Calculated properties

compound; symmetry; case; theory; remark; result
Pd₂Se₃(010); Pbcn, No. 60; 9.8 Å thin film; HSE06; -; DOS near E_F (about ±0.2 eV) 0.416 states/eV per atom
InGa₇P₂As₆; Cmm2, No. 35; As_Ga× center (site 1 of 5), 32-site supercell; mBEEF; -; calculated occupied-unoccupied gap 0.000 eV
Li₂AgI₃; Cmc2₁, No. 36; -; GGA-PBEsol; -; effective mass of electrons 0.31 m0
ScTi3; Pmmn; (001) surface, 15.7 Å film; HISS; -; DOS near E_F (about ±0.2 eV) 0.687 states/eV per atom
Sr₄Hf₃ZrO₁₂; P-1, No. 2; As_O center (site 6 of 6), sublattice concentration 1/24; r²SCAN; -; "net magnetic moment of the simulation cell (spin only) 1 Bohr magnetons; max. atomic spin moment m_s 0.434 Bohr magnetons"
ScPdAuAg; I-4m2, No. 119; Hᵢ× center, 32-site supercell; HSE06; -; DOS near E_F (about ±0.4 eV) 0.288 states/eV per atom
NpOSe(100); P4/nmm, No. 129; 7.6 Å thin film; GGA-PBEsol; doubtful: the result may have an error that comes from the set-up or the analysis; max. atomic spin moment m_s 2.806 Bohr magnetons
Zr₃MoC₂N₂; P1, No. 1; V_N× center (next to 2 Mo and 4 Zr), 32-site supercell; r²SCAN; -; DOS near E_F (about ±0.4 eV) 0.351 states/eV per atom
CdSn₂S₃; Imm2, No. 44; V_Cd× center, 30-atom host supercell, chemical potentials taken from the elemental phases; rVV10; -; defect formation enthalpy ΔH_f 1.46 eV
Pd₅Ge; C2/m, No. 12; Pt_Pd center (next to 2 Ge and 9 Pd), sublattice concentration 1/30; LDA; -; DOS near E_F (about ±0.4 eV) 0.758 states/eV per atom
PbSnSe₂(100); P4/nmm, No. 129; 8.5 Å thin film; GGA-PBEsol; -; E_vac − E_CBM 3.75 eV
Sr₂PtPd₃Ga₄; P-4m2, No. 115; -; TPSS; -; DOS near E_F (about ±0.4 eV) 0.509 states/eV per atom
ZrPd5Ag2; I4/mmm; (100) surface, 6.0 Å film; HSE06; -; DOS near E_F (about ±0.2 eV) 0.326 states/eV per atom
Mg₄Pt₂InAl; P-6m2, No. 187; Sn_In center, sublattice concentration 1/4; LDA; doubtful: it includes the strain energy of another functional's geometry; substitution energy -0.27 eV
TaMoN; P4/nmm, No. 129; Li_Mo center, with 12.5% lithium; r2SCAN+SOC; -; DOS near E_F (about ±0.4 eV) 0.330 states/eV per atom
Rb₂LiCrI₆; -; slab cut parallel to the (10-10) plane, slab thickness of about 14 Å, indexed in the ordered cell, I atoms nearest the surface replaced with Cl; HSE03; -; net magnetic moment μ 0.30 μB per atom
Rb₂PdF₃Cl; Amm2, No. 38; V_Cl× center, 28-atom host supercell, chemical potentials taken from the elemental phases; HSE06; doubtful: it includes the strain energy of another functional's geometry; defect formation enthalpy ΔH_f 2.23 eV
Pd4PtNiGe3; P1; neutral Pt-on-Ge antisite (site 3 of 3), 27-atom cell, from the pure elements; HSE06; doubtful: it includes the strain energy of another functional's geometry; defect formation enthalpy ΔH_f 3.45 eV
GeSi₈C(11-20); R3m, No. 160; 3.7 Å thin film; r²SCAN; -; ionization energy 5.34 eV
Hf₃GeO₈; I-42m, No. 121; Ga_Ge center, sublattice concentration 1/4; r2SCAN+rVV10; -; substitution energy 1.97 eV
W₂MoS₄Te₂; Cm, No. 8; -; SG4; -; hole effective mass m_h* harmonically averaged over directions 0.939 m0
ordered ScAs₀.₅Sb₀.₅; P6₃/mmc, No. 194; Liᵢ× center, 32-atom host supercell, chemical potentials taken from the elemental phases; r²SCAN; -; defect formation enthalpy ΔH_f -0.19 eV
SrZnGa₂Sn(100); Imm2, No. 44; 4.5 Å thin film; GGA-PBEsol; -; WF 3.90 eV
Li3Ag8; C2/m; -; r²SCAN; -; ΔH_f -0.13 eV atom⁻¹
Ba2RhBiN; P4/mmm; B substituting for N, 1 in 6; r²SCAN; -; DOS near E_F (about ±0.4 eV) 0.487 states/eV per atom
CuGa₃As₂Se₂; P-4m2, No. 115; Bi_As center, sublattice concentration 1/8; SCAN+rVV10; doubtful: it includes the strain energy of another functional's geometry; substitution energy 1.31 eV
C14 Be2W; P63/mmc; neutral H interstitial, 36-atom cell, Be-rich; PET-OMAD-S (machine-learned potential); -; defect formation enthalpy ΔH_f 0.52 eV
Mg3HfTi2N6; C2/m; S substituting for N (site 2 of 2), 1 in 18; r²SCAN; doubtful; substitution energy 1.42 eV
NbMo₄Pt₂Cu; P-4m2, No. 115; V_Nb× center, 32-site supercell; r²SCAN; -; "average outward breathing displacement of the defect's nearest neighbours -0.027 Å; maximum host-atom displacement Δr_max 0.200 Å"
Co₂PtNiAl₂(110); P4mm, No. 99; 3.9 Å thin film; vdW-DF2; -; net magnetic moment μ 0.42 μB per atom
YCu₄(001); I4/mmm, No. 139; 6.7 Å thin film; BEEF-vdW; -; WF 3.69 eV
VIr₇; Fm-3m, No. 225; v_Ir× center (next to 10 Ir and 2 V), 32-site supercell; r²SCAN; -; DOS near E_F (about ±0.4 eV) 0.826 states/eV per atom